Crystal	Method	Separation work [J/m^2]	Minimum distance across the interface d_min [Å]	Interface dipole barrier [eV]
film of Ca2Sn(101) (Pnma) on CsAgO(100) (I4/m)	r2SCAN+rVV10	1.00	2.09	2.37